[r2SCAN] Si (space group #227), Cl interstitial at the 30° Shockley partial dislocation, Burgers vector 1/6⟨112⟩, line along ⟨110⟩, glide plane (111), core structure: glide set, with its core atoms paired along the line, one defect per 15.4 Å of line (remark: this method missed its lab check): binding energy to the dislocation (positive = attractive) for a mid-gap Fermi level, charge state -1 at the core and +1 in the bulk = 2.20 eV, Eb to the dislocation (q = +1, Eb > 0 attractive) = 1.70 eV
[HSE06 on r²SCAN geometries] GaAs (space group #216), Be_Ga at the Ga core of the 90° Shockley partial dislocation, Burgers vector 1/6⟨112⟩, line along ⟨110⟩, glide plane (111), core structure: glide set, with the double-period reconstruction, one defect per 16.0 Å of line (remark: the same calculation in r2SCAN missed its lab check in Si; includes the potential of a charged line, which depends on the cell): binding energy to the dislocation (positive = attractive) at a Fermi level 0.45 eV above the VBM = 0.63 eV, binding energy to the dislocation (positive = attractive) at a Fermi level 1.19 eV above the VBM = -0.23 eV
[HSE06 on r²SCAN geometries] Ge (space group #227), Ge-site Al impurity at the 30-degree Shockley partial dislocation, Burgers vector 1/6⟨112⟩, line along ⟨110⟩, glide plane (111), core structure: glide set, with its core atoms paired along the line, one defect per 16.1 Å of line (remark: the same calculation in r2SCAN missed its lab check in Si; an electronic state is unsure): binding energy to the dislocation (positive = attractive) at a Fermi level 0.11 eV above the VBM = 0.24 eV, binding energy to the dislocation (positive = attractive) at a Fermi level 0.61 eV above the VBM = 0.24 eV
[RPBE on PBEsol geometries] W (space group #229), Nb solute substituting for W at the screw dislocation with Burgers vector 1/2⟨111⟩, b = 1/2⟨111⟩, line direction ⟨111⟩, defect spacing of 8.2 Å along the line (remark: the same calculation in r2SCAN missed its lab check; only the best place tried, as it's hardly bound or is repelled): Eb to the dislocation, positive if attractive = 0.02 eV
[HSE06 on r²SCAN geometries] SiC (space group #186), P substituting for Si at the 30° Si-core basal Shockley partial, 4H polytype, Burgers vector 1/3⟨1-100⟩, line along ⟨11-20⟩, glide plane (0001), core structure: glide set, with its core atoms paired along the line, one defect per 12.3 Å of line (remark: the same calculation in r2SCAN missed its lab check in Si): Eb to the dislocation (q = +1, Eb > 0 attractive) = 0.73 eV
[PBEsol] Mo (space group #229), Sn solute substituting for Mo at the 71° mixed dislocation with Burgers vector 1/2⟨111⟩, 1/2⟨111⟩(110) slip system, dislocation line along ⟨111⟩, one defect every 8.1 Å along the dislocation (remark: the same calculation in r2SCAN missed its lab check in other metals): Eb to the dislocation, positive if attractive = 0.89 eV
[r²SCAN on PBEsol geometries] Rh (space group Fm-3m), Cu on Rh's site at the 1/2⟨110⟩ 60° dislocation, Burgers vector 1/2⟨110⟩, line along ⟨110⟩, glide plane (111), one defect per 8.0 Å of line (remark: this method missed its lab check in other metals): Eb to the dislocation, positive if attractive = 0.36 eV
[HSE06 on r²SCAN geometries] GaN (space group #186), vacant gallium site at a threading dislocation of mixed edge and screw character (Burgers vector a+c), 1/3⟨11-23⟩(1-100) slip system, dislocation line along [0001], lowest-energy core configuration found, 1 defect per 10.4 Å of dislocation length (remark: the same calculation in r2SCAN missed its lab check in Si; the core shifts or is rebuilt, so it depends on the defects' spacing; may not be converged with the cell's size; the clean core glided as it trapped holes; a neighbour fills the vacancy at the core or in the bulk): binding energy to the dislocation (positive = attractive) at a Fermi level 1 eV above the VBM = 6.63 eV, binding energy to the dislocation (positive = attractive) at a Fermi level 2.79 eV above the VBM = 3.96 eV
[PBEsol] Al (space group #225), Mg solute substituting for Al at the edge dislocation with Burgers vector 1/2⟨110⟩, 1/2⟨110⟩(111) slip system, dislocation line along ⟨112⟩, one defect every 9.8 Å along the dislocation (remark: the same calculation in r2SCAN missed its lab check): Eb to the dislocation, positive if attractive = 0.17 eV
[RPBE] Ni (space group Fm-3m), interstitial C at the 1/2⟨110⟩ edge dislocation, Burgers vector 1/2⟨110⟩, line along ⟨112⟩, glide plane (111), one defect per 8.7 Å of line (remark: the same calculation in r2SCAN missed its lab check): Eb to the dislocation, positive if attractive = 0.44 eV
[r²SCAN on PBEsol geometries] Cu (space group #225), Ag solute substituting for Cu at the edge dislocation with Burgers vector 1/2⟨110⟩, 1/2⟨110⟩(111) slip system, dislocation line along ⟨112⟩, one defect every 8.7 Å along the dislocation (remark: this method missed its lab check): Eb to the dislocation, positive if attractive = 0.29 eV
[r²SCAN on PBEsol geometries] Ir (space group Fm-3m), Fe on Ir's site at the 1/2⟨110⟩ edge dislocation, Burgers vector 1/2⟨110⟩, line along ⟨112⟩, glide plane (111), one defect per 9.4 Å of line (remark: this method missed its lab check in other metals): Eb to the dislocation, positive if attractive = 0.44 eV